Simulation summary

According to DFT (r2SCAN), MnCo2Ga4 [P4/mmm, No. 123] has a volume of 13.7 Å³/atom.

At the linear response in r²SCAN level, ScTi4N4 [I4/m] (spin-orbit: if heavy) shows an electron-phonon coupling λ in r2SCAN, with any correction for spin-orbit coupling of 0.38.

According to DFT (r2SCAN), AgInSn [F-43m] has an energy of formation of 0.02 eV/atom.

According to r²SCAN+rVV10, MgGa2SiP4 [I-42m, No. 121] has a bulk modulus of 85 GPa.

At the DFT (r2SCAN) level, CdIn2SnP4 [I-4, No. 82] shows an energy of formation of -0.27 eV/atom.

According to DFT (r2SCAN), CoAl(BO3)2 [R-3] has a bulk modulus of 233 GPa.

At the DFT (r2SCAN) level, Ag2Zn2ThSiO4(AsO4)2 [C2/c, No. 15] shows a net moment of 0.00 μB/atom.

According to r²SCAN+U, SrW2O6 [C2/m] has a free path beyond which half of the heat is carried at 300 K by the Boltzmann equation in r2SCAN+U of 22.3 nm and a share of the heat-carrying phonons' scattering that is by four-phonon collisions at 300 K by the Boltzmann equation in r2SCAN+U of 6.0 %.

According to DFT (PBEsol), MgW2O6 [P21/c, No. 14] has an energy of formation of -2.29 eV/atom.

According to Boltzmann equation in r²SCAN+rVV10, with Se's mass set to 127.6, zinc blende magnesium selenide (temperature: 300, mass of: Se, mass: 127.6) has a mean lattice thermal conductivity at 300 K by the Boltzmann equation in r2SCAN, with one element's mass changed of 23.20 W/(m K), a lattice thermal conductivity in its best direction at 300 K by the Boltzmann equation in r2SCAN, with one element's mass changed of 23.20 W/(m K), a lattice thermal conductivity in its worst direction at 300 K by the Boltzmann equation in r2SCAN, with one element's mass changed of 23.20 W/(m K), a ratio of the best direction's lattice thermal conductivity to the worst's at 300 K by the Boltzmann equation in r2SCAN, with one element's mass changed of 1.00, a mean lattice thermal conductivity with one isotope of each element at 300 K by the Boltzmann equation in r2SCAN, with one element's mass changed of 25.84 W/(m K) and a mean width of the phonons, as a share of their frequency, at 300 K by the Boltzmann equation in r2SCAN, with one element's mass changed of 0.66 %.

At the hybrid DFT (HSE06) level, Zn2SnSiSb4 [I-4, No. 82] shows an energy of formation of -0.07 eV/atom.

At the r²SCAN+rVV10 level, PbTb5Te5 (001) [C2/m, No. 12] shows a surface energy of 0.74 J/m2.